Computed values

compound, symmetry, functional, remark, net magnetic moment μ [μB per atom]
NaAuIn3Pb, Pmma, r2SCAN, -, 0.00
H3P7O9, P1, r2SCAN, -, 0.00
LiAgMg3Ge2S8, P-4, r2SCAN, -, 0.00
AlVO4, P3121, r2SCAN, -, 0.00
KMo4Se2S6, P-1, r2SCAN, -, 0.00
La12Cu11MnO36, P-1, HSE06, -, 0.07
Hf3In2N2, P-3m1, r2SCAN, -, 0.00
Mg8MnMo15O32, P-1, r²SCAN+U, -, 0.00
nickel monoaluminide (NiAl), Cmcm, r2SCAN, -, 0.00
Mg27Ni8TcO36, P4/mmm, r²SCAN+U, the magnetic order is undecided, 0.01
KPb5ScO12, Cm, r²SCAN+rVV10, -, 0.00
AgCuAl2S4, I-4, r2SCAN, -, 0.00
Mg2AlO2N, I4/mmm, r2SCAN, -, 0.00
FeHfO3, Pnma, r²SCAN+U, -, 0.00
RbK2AuO, I212121, r2SCAN, -, 0.00
ZnGeSe3, P222_1, r²SCAN+rVV10, -, 0.00
La2LuZr4S10, Cm, r2SCAN, -, 0.00
La5Si3, P6_3/mcm, r2SCAN, -, 0.30
MgCd2ZnO4, Imma, r²SCANh, -, 0.00
Pd20In4B3, P-3m1, r2SCAN, -, 0.00
V17S32, P-1, r2SCAN, -, 0.43
(AsF5)15(COF4), Cm, rev-vdW-DF2, -, 0.00
BaLaPd2B2N2, P4/nmm, r2SCAN, -, 0.00
ZnBeTe2, I-42d, r²SCANh, -, 0.00